According to r²SCAN+U+rVV10, SnTi2O6 [P42/mnm, No. 136] has a heat of formation of -2.84 eV/atom.
At the r²SCAN+rVV10 level, chalcopyrite InLiSe2 [I-42d, No. 122] shows a heat of formation of -1.03 eV/atom.
According to PBEsol+DMFT at 600 K with a fixed double counting, paramagnetic, L10 MnGa [P4/mmm] has a paramagnetic DMFT band gap of 0.0 eV, a largest single-axis instantaneous local moment from dynamical mean-field theory of 3.22 μB and a maximum persistent local magnetic moment along one axis in the paramagnetic state (DMFT) of 2.90 μB.
According to r²SCAN+rVV10, NiLiSbO4 [P4122, No. 91] has a theoretical electronic band gap of 2.08 eV.
According to a photovoltaic cell's simulation (drift-diffusion, with HSE06's gap and carriers and r²SCAN's spectrum), Ag2CdGeTe4 [I-4] (light: sun, lifetime: 1, gap: HSE06, bands: hse06) has a PCE under solar illumination of 2.6 %, an open-circuit voltage under solar illumination of 0.13 V, a short-circuit responsivity under the solar spectrum of 455 mA/W and a J–V curve fill factor under solar irradiation of 44 %.
At the r2SCAN level, RhLaSb [Pnma, No. 62] shows a mass density of 8.56 g cm⁻³, a formation energy with respect to competing phases of -12 meV per atom, an atomization energy per atom of 5.07 eV/atom and an electronic density of states at the Fermi level N(EF) of 0.74 per eV per atom.
According to r2SCAN, Ti5ScN6 [C2/m, No. 12] has a mass density of 5.23 g cm⁻³, a formation energy with respect to competing phases of 9 meV per atom, an atomization energy per atom of 6.66 eV/atom and an electronic density of states at the Fermi level N(EF) of 0.36 per eV per atom.
According to r2SCAN, the L21 GaTaNi2(1 1 0) surface (nonmagnetic calculation) has a γ_surf of 2.09 J/m².
According to r²SCAN+rVV10, BaSm2Te4 [Pnma] has a mass density of 6.16 g cm⁻³ and a formation energy with respect to competing phases of -19 meV per atom.
At the r2SCAN level, Mn6Si2B [P-62m, No. 189] shows a largest local moment of 3.04 μB, a magnetisation μ0M of 1.91 T, a magnitude of the spin polarisation P at the Fermi energy of 0.00 % and a magnetic energy difference ΔE = E_other − EFM (lowest-energy other order) of 31 meV per magnetic atom.
According to r²SCAN+U, VO2(B) [C2/m] has a largest local moment of 1.05 μB, a magnetisation μ0M of 0.34 T, a magnitude of the spin polarisation P at the Fermi energy of 100 % and a magnetic energy difference ΔE = E_other − EFM (lowest-energy other order) of 7 meV per magnetic atom.
According to r2SCAN, Ag3Cs3As2 [R-3m, No. 166] has a net spin moment of 0.00 μB/atom.
At the r2SCAN level, Hf3FeCo8 [R3m] shows a largest local moment of 3.13 μB, a magnetisation μ0M of 0.95 T, a magnitude of the spin polarisation P at the Fermi energy of 32 % and a magnetic energy difference ΔE = E_other − EFM (lowest-energy other order) of 30 meV per magnetic atom.
According to r²SCAN+rVV10, AlSiO3 [P-31m, No. 162] has a mass density of 3.20 g cm⁻³, a formation energy with respect to competing phases of 88 meV per atom and an atomization energy per atom of 6.40 eV/atom.
At the HSE06 level, AlFeKH6 [P312, No. 149] shows a theoretical lowest direct bandgap of 3.56 eV.
Experimentally, Mn2Si (phase not stated) has a density of 6.2 g/cm³ (288 K). According to OFR2, Mn2Si [I4/mmm, No. 139] has a mass density of 7.32 g cm⁻³ and an electronic density of states at the Fermi level N(EF) of 0.63 per eV per atom.
According to r2SCAN, BaCdOSe [Cmcm] has a modulus of rigidity of 22 GPa and a modulus of elasticity in tension of 59 GPa.
At the r2SCAN level, In4Au3La [P4/mmm, No. 123] shows a net spin moment of 0.00 μB/atom.
At the r²SCAN+DMFT at 600 K with a fixed double counting, paramagnetic level, In2NbTi3N2 [P3m1, No. 156] (double counting: fixed, bands: r2scan, kelvin: 600) shows a paramagnetic DMFT band gap of 0.0 eV and a DMFT mass enhancement of 1.18.
At the r2SCAN level, orthorhombic NiYO3 shows a mass density of 6.18 g cm⁻³ and a formation energy with respect to competing phases of -52 meV per atom.
According to r2SCAN, the L12 Ni3Ge(1 1 0) surface has a γ_surf of 2.15 J/m².
Experimentally, Mg2GeO4 (Fd-3m) has a shear modulus of 110 GPa (spinel, single crystal, 298 K). According to r2SCAN, Mg2GeO4 [Fd-3m] has a modulus of rigidity of 109 GPa and a modulus of elasticity in tension of 271 GPa.
At the r2SCAN level, AlCo3Fe2 [Cmmm, No. 65] shows a modulus of rigidity of 123 GPa and a modulus of elasticity in tension of 307 GPa.
At the r2SCAN level, HgBa2S3 [Pnma, No. 62] shows an atomic volume of 28.5 Å³/atom.